{"formula": "BaPt2As", "sg": "I-42d", "case": "at 0.5 GPa", "xc": "DFT-r2SCAN", "atomic volume [A^3/atom]": 27.5}